compound; symmetry; theory; result
tetragonal Ru₂MgY₃; P4/mmm, No. 123; r2SCAN+rVV10; "spin polarisation of the current, negative for the minority spin 0.0 %; root-mean-square Fermi velocity 5.33 10⁵ m/s; lowest plasma frequency of any direction 4.34 eV; resistivity times mean free path 14.6 10⁻¹⁶ Ω m²; resistivity times mean free path, along the best axis 14.4 10⁻¹⁶ Ω m²; resistivity times mean free path, along the worst axis 14.8 10⁻¹⁶ Ω m²"
tetragonal Ni₃LaNaAs₃O; P4/nmm, No. 129; DFT-r2SCAN; "spin polarisation of the current, negative for the minority spin 0.0 %; lowest plasma frequency of any direction 0.22 eV; highest plasma frequency of any direction 4.65 eV; resistivity times mean free path 15.4 10⁻¹⁶ Ω m²; resistivity times mean free path, along the best axis 10.3 10⁻¹⁶ Ω m²; root-mean-square Fermi velocity 4.29 10⁵ m/s"
orthorhombic CuNiTi₂; Pmm2, No. 25; DFT-r2SCAN; "spin polarisation of the current, negative for the minority spin 44 %; lowest plasma frequency of any direction 2.57 eV; highest plasma frequency of any direction 4.27 eV; mean product of resistivity and mean free path 14.0 10⁻¹⁶ Ω m²; resistivity times mean free path, along the best axis 8.8 10⁻¹⁶ Ω m²; resistivity times mean free path, along the worst axis 21.4 10⁻¹⁶ Ω m²"
trigonal Al₄ZrC₄; P3̄m1, No. 164; r2SCAN+rVV10; "spin polarisation of the current, negative for the minority spin 0.0 %; root-mean-square Fermi velocity 1.86 10⁵ m/s; lowest plasma frequency of any direction 0.42 eV; resistivity times mean free path 180.6 10⁻¹⁶ Ω m²; resistivity times mean free path, along the best axis 141.2 10⁻¹⁶ Ω m²; resistivity times mean free path, along the worst axis 408.7 10⁻¹⁶ Ω m²"
hexagonal SnZnK; P6₃/mmc, No. 194; r2SCAN+rVV10; "spin polarisation of the current, negative for the minority spin -28 %; root-mean-square Fermi velocity 6.56 10⁵ m/s; lowest plasma frequency of any direction 1.89 eV; resistivity times mean free path 22.3 10⁻¹⁶ Ω m²; resistivity times mean free path, along the best axis 16.6 10⁻¹⁶ Ω m²; resistivity times mean free path, along the worst axis 71.7 10⁻¹⁶ Ω m²"
monoclinic Sr₂BaGe₂N₂; P2₁/m, No. 11; r2SCAN+rVV10; "spin polarisation of the current, negative for the minority spin 0.0 %; root-mean-square Fermi velocity 5.08 10⁵ m/s; lowest plasma frequency of any direction 0.57 eV; resistivity times mean free path 52.3 10⁻¹⁶ Ω m²; resistivity times mean free path, along the best axis 18.5 10⁻¹⁶ Ω m²; resistivity times mean free path, along the worst axis 759.9 10⁻¹⁶ Ω m²"
tetragonal AlGaRu; I4mm, No. 107; DFT-r2SCAN; "spin polarisation of the current, negative for the minority spin 0.0 %; lowest plasma frequency of any direction 0.73 eV; highest plasma frequency of any direction 0.96 eV; resistivity times mean free path 238.6 10⁻¹⁶ Ω m²; resistivity times mean free path, along the best axis 185.0 10⁻¹⁶ Ω m²; resistivity times mean free path, along the worst axis 279.1 10⁻¹⁶ Ω m²"
Li2SnSb; Fm-3m; DFT-r2SCAN; "spin polarisation of the current, negative for the minority spin 0.0 %; lowest plasma frequency of any direction 9.31 eV; highest plasma frequency of any direction 9.31 eV; resistivity times mean free path 8.1 10⁻¹⁶ Ω m²; resistivity times mean free path, along the best axis 8.1 10⁻¹⁶ Ω m²; resistivity times mean free path, along the worst axis 8.1 10⁻¹⁶ Ω m²"
orthorhombic CoNbP₂; Pnma, No. 62; DFT-r2SCAN; "spin polarisation of the current, negative for the minority spin 0.0 %; lowest plasma frequency of any direction 2.24 eV; highest plasma frequency of any direction 3.70 eV; resistivity times mean free path 18.1 10⁻¹⁶ Ω m²; resistivity times mean free path, along the best axis 12.8 10⁻¹⁶ Ω m²; resistivity times mean free path, along the worst axis 32.1 10⁻¹⁶ Ω m²"
hexagonal Ni₃GeTe₂; P6₃/mmc, No. 194; r2SCAN+rVV10; "spin polarisation of the current, negative for the minority spin 0.0 %; root-mean-square Fermi velocity 4.28 10⁵ m/s; lowest plasma frequency of any direction 1.92 eV; resistivity times mean free path 15.3 10⁻¹⁶ Ω m²; resistivity times mean free path, along the best axis 11.2 10⁻¹⁶ Ω m²; resistivity times mean free path, along the worst axis 58.6 10⁻¹⁶ Ω m²"
TiP-type HfAs; -; DFT-r2SCAN; spin polarisation of the current, negative for the minority spin 0.0 %
tetragonal Os₄NdB₄; P4₂/n, No. 86; r2SCAN+rVV10; "spin polarisation of the current, negative for the minority spin 0.0 %; root-mean-square Fermi velocity 1.65 10⁵ m/s; lowest plasma frequency of any direction 2.02 eV; resistivity times mean free path 21.0 10⁻¹⁶ Ω m²; resistivity times mean free path, along the best axis 19.2 10⁻¹⁶ Ω m²; resistivity times mean free path, along the worst axis 22.0 10⁻¹⁶ Ω m²"
trigonal Al₂₀Ti₃₆N₂₁; P3m1, No. 156; DFT-r2SCAN; "spin polarisation of the current, negative for the minority spin 0.0 %; lowest plasma frequency of any direction 0.00 eV; highest plasma frequency of any direction 3.81 eV; resistivity times mean free path 20.3 10⁻¹⁶ Ω m²; resistivity times mean free path, along the best axis 13.5 10⁻¹⁶ Ω m²; root-mean-square Fermi velocity 3.37 10⁵ m/s"
orthorhombic Y₂Lu₃Ge₃; Amm2, No. 38; DFT-r2SCAN; "spin polarisation of the current, negative for the minority spin 0.0 %; lowest plasma frequency of any direction 1.75 eV; highest plasma frequency of any direction 2.08 eV; resistivity times mean free path 39.9 10⁻¹⁶ Ω m²; resistivity times mean free path, along the best axis 30.6 10⁻¹⁶ Ω m²; resistivity times mean free path, along the worst axis 50.1 10⁻¹⁶ Ω m²"
orthorhombic Cu₃Se₂S; Amm2, No. 38; DFT-r2SCAN; spin polarisation of the current, negative for the minority spin 0.0 %
tetragonal ZrLu₂Sb₂; P4/nmm, No. 129; r2SCAN+rVV10; "spin polarisation of the current, negative for the minority spin 0.0 %; root-mean-square Fermi velocity 4.08 10⁵ m/s; lowest plasma frequency of any direction 0.70 eV; resistivity times mean free path 29.9 10⁻¹⁶ Ω m²; resistivity times mean free path, along the best axis 20.5 10⁻¹⁶ Ω m²; resistivity times mean free path, along the worst axis 377.8 10⁻¹⁶ Ω m²"